Computed values

Compound  Symmetry  Case  Theory  Remark  net reaction energy per atom removed [eV]
amorphous AlF3  -  reaction Al* + 3 F* + 3 Hacac(g) → Al vacancy + Al(acac)3(g) + 3 HF(g) at a top Al atom (originally bonded to 5 F), 1.39 nm² cell  RPBE//r²SCAN+rVV10  r2SCAN+rVV10 missed its lab check on which materials etch; one site of one small amorphous model  2.22
amorphous-phase Al2O3, θ(F) = 7.2 nm⁻²  -  reaction Al* + 3 F* + 3 SiH4(g) → Al vacancy + AlH3(g) + 3 SiH3F(g) at a top Al atom (originally bonded to 2 O and 2 F), 1.11 nm² surface cell  RPBE//r²SCAN+rVV10  r2SCAN+rVV10 missed its lab check on which materials etch; one patch of a glass that a learned potential made; the surface is metastable, as it has a lower form  3.63
crystalline Ru  P63/mmc  etch reaction Ru(s) + 2 Hacac(g) → Ru(acac)2(g) + H2(g)  rev-vdW-DF2//r²SCAN+rVV10  only r2SCAN+rVV10 has a lab check's verdict  2.58
amorphous HfO2 with 6.7 F per nm²  -  reaction Hf* + 4 F* + 4 SiBr4(g) → Hf vacancy + HfBr4(g) + 4 SiFBr3(g) at a top Hf atom (originally bonded to 5 F and 1 O), 1.19 nm² cell  rev-vdW-DF2//r²SCAN+rVV10  r2SCAN+rVV10 missed its lab check on which materials etch; one patch of a glass that a learned potential made; the surface is metastable, as it has a lower form  2.36
bulk crystalline InF3  R-3c  etch reaction InF3(s) + 3 HBr(g) → InBr3(g) + 3 HF(g)  HSE06-D3(BJ)//r²SCAN+rVV10  only r2SCAN+rVV10 has a lab check's verdict  0.52
ZnF2(110) surface with one added formula unit of ZnF2  -  reaction Zn* + 2 F* + Hhfac(g) → ZnF(hfac)(g) + HF(g) at the added Zn atom (originally bonded to 5 F), 1.65 nm² surface cell  rev-vdW-DF2//r²SCAN+rVV10  r2SCAN+rVV10 missed its lab check on which materials etch  1.43
β-ZrF4 (-111) facet  -  reaction Zr* + 4 F* + 2 SiBr4(g) → Zr vacancy + ZrF2Br2(g) + 2 SiFBr3(g) at a top Zr atom (originally bonded to 6 F), 1.80 nm² surface cell  ωB97M-V//r²SCAN+rVV10  r2SCAN+rVV10 missed its lab check on which materials etch  2.10
pristine β-Ga2O3(010)  -  reaction Ga* + 3 CH3OH(g) → Ga vacancy holding 3 H + Ga(OCH3)3(g) at a top Ga atom (originally bonded to 3 O), 1.37 nm² surface cell  RPBE//r²SCAN+rVV10  r2SCAN+rVV10 missed its lab check on which materials etch; the surface is metastable, as it has a lower form  -1.89
ScF3(100) at its sixfold site  -  reaction Sc* + 3 F* + 2 SiI4(g) → Sc vacancy + ScFI2(g) + 2 SiFI3(g) at a top Sc atom (originally bonded to 6 F), 1.62 nm² cell  HSE06-D3(BJ)//r²SCAN+rVV10  r2SCAN+rVV10 missed its lab check on which materials etch; includes a rearrangement of the surface; the vacancy's form may be peculiar to r2SCAN+rVV10  4.54
LaF3 (0001)  -  reaction La* + 3 F* + 3 SiCl4(g) → La vacancy + LaCl3(g) + 3 SiFCl3(g) at a top La atom (originally bonded to 9 F), 1.33 nm² surface cell  ωB97M-V//r²SCAN+rVV10  r2SCAN+rVV10 missed its lab check on which materials etch  5.08
bulk crystalline SnF4  I4/mmm  etch reaction SnF4(s) + 4 HCl(g) → SnCl4(g) + 4 HF(g)  HSE06-D3(BJ)//r²SCAN+rVV10  only r2SCAN+rVV10 has a lab check's verdict  -0.09
fluorinated m-HfO2(-111) with 18.3 F/nm²  -  reaction Hf* + 4 F* + 3 Ga(NMe2)3(g) → Hf vacancy + HfF(NMe2)3(g) + 3 GaF(NMe2)2(g) at a top Hf atom (originally bonded to already come out onto the surface, 6.3 Å from its site, and has 6 F), restructured surface, 1.31 nm² supercell  ωB97M-V//r²SCAN+rVV10  r2SCAN+rVV10 missed its lab check on which materials etch; the surface has many rebuilt forms, and lower ones may exist; the surface is metastable, as it has a lower form  4.28
bulk crystalline MnCl2  R-3m  etch reaction MnCl2(s) + pyridine(g) → MnCl2(py)(g) (py = pyridine)  ωB97M-V//r²SCAN+rVV10  only r2SCAN+rVV10 has a lab check's verdict  1.16
YF3 (010)  -  reaction Y* + 3 F* + 2 H(Me2amd)(g) → Y vacancy + YF(Me2amd)2(g) + 2 HF(g) (Me2amd = N,N'-dimethylacetamidinate) at a top Y atom (originally bonded to 8 F), 1.66 nm² surface cell  rev-vdW-DF2//r²SCAN+rVV10  r2SCAN+rVV10 missed its lab check on which materials etch  6.07
bulk CuCl2  C2/m  etch reaction CuCl2(s) + C2H6(g) → CuCl(C2H5)(g) + HCl(g)  r²SCAN+rVV10  -  3.39
bulk Cu  Fm-3m  etch reaction Cu(s) + HCl(g) + PEt3(g) → CuCl(PEt3)(g) + 0.5 H2(g)  rev-vdW-DF2//r²SCAN+rVV10  only r2SCAN+rVV10 has a lab check's verdict  -0.39
SrF2 (111)  -  reaction Sr* + 2 F* + 2 CH4(g) → Sr vacancy + Sr(CH3)2(g) + 2 HF(g) at a top Sr atom (originally bonded to 7 F), 1.29 nm² surface cell  r²SCAN+rVV10  this method missed its lab check on which materials etch  12.45
non-crystalline HfOF2  -  reaction Hf* + 4 F* + Al(CH3)3(g) → Hf vacancy + HfF3(CH3)(g) + AlF(CH3)2(g) at a top Hf atom (originally bonded to 6 F), 1.39 nm² surface cell  ωB97M-V//r²SCAN+rVV10  r2SCAN+rVV10 missed its lab check on which materials etch; one site of one small amorphous model  3.15
bare r-SnO2(110) (r = rutile)  -  reaction Sn* + 4 Hhfac(g) → Sn vacancy holding 4 H + Sn(hfac)4(g) at a top Sn atom (originally bonded to 5 O), 1.29 nm² surface cell  RPBE//r²SCAN+rVV10  r2SCAN+rVV10 missed its lab check on which materials etch; sensitive to the slab's thickness  -0.03
HfF4 (100)  -  reaction Hf* + 4 F* + SiI4(g) → Hf vacancy + HfF3I(g) + SiFI3(g) at a top Hf atom (originally bonded to 6 F), 1.52 nm² surface cell  HSE06-D3(BJ)//r²SCAN+rVV10  r2SCAN+rVV10 missed its lab check on which materials etch  3.08
bulk crystalline GaF3  R-3c  etch reaction GaF3(s) + 2 PMe3(g) → GaF3(PMe3)2(g)  rev-vdW-DF2//r²SCAN+rVV10  only r2SCAN+rVV10 has a lab check's verdict  -0.11
clean (111) surface of bixbyite In2O3  -  reaction In* + 3 Htfac(g) → In vacancy holding 3 H + In(tfac)3(g) (tfac = trifluoroacetylacetonate) at a top In atom (originally bonded to 5 O), 1.78 nm² surface cell  RPBE//r²SCAN+rVV10  r2SCAN+rVV10 missed its lab check on which materials etch  -0.50
bulk crystalline NiO  Fm-3m  etch reaction NiO(s) + 2 CH3COOH(g) → Ni(CH3COO)2(g) + H2O(g)  r²SCAN+rVV10  a structure isn't fully relaxed; another spin state is close in energy  1.27
bulk HfF4  C2/c  etch reaction HfF4(s) + 4 HCl(g) → HfCl4(g) + 4 HF(g)  r²SCAN+rVV10  -  3.49